amorphous InGaZnO₄ quenched at 3 K/ps, O atom (bonded to 1 In, 1 Ga and 1 Zn; 2.83 Å from the defect) at an O vacancy with one H 2.2 Å away (charge -1; as H on metal; the missing O was bonded to 2 Ga and 1 Zn; the metals nearest to the vacant site are Ga at 1.6 Å, Ga at 1.6 Å, Zn at 2.1 Å, Ga at 3.2 Å and Zn at 3.4 Å) | r2SCAN meta-GGA (remark: not checked against measurements; a learned potential made the glass; metals trap two of the electrons, and in HSE06 such forms are almost never as stable as charge +1; without the cell's charged background, about 0.2 eV higher per unit of positive charge; with the core hole its sign may differ) | initial-state ΔBE(O 1s) vs. the O mean in the defect-free film: -0.32 eV | initial-state ΔBE(O 1s) vs. the same atom without the defect: 0.00 eV
amorphous Ga-Zn mixed oxide with a molar Ga-to-Zn ratio of 1:2, O atom (bonded to 4 Zn; 3.67 Å from the defect) at an O vacancy (charge +2; the missing O was bonded to 1 Ga and 2 Zn; nearest metals Zn at 2.4 Å, Ga at 2.4 Å, Zn at 3.0 Å, Zn at 3.2 Å and Zn at 3.5 Å) | r2SCAN meta-GGA (remark: not checked against measurements; a learned potential made the glass; without the cell's charged background, about 0.2 eV higher per unit of positive charge; with the core hole its sign may differ) | initial-state ΔBE(O 1s) vs. the O mean in the defect-free film: 0.15 eV | initial-state ΔBE(O 1s) vs. the same atom without the defect: 0.18 eV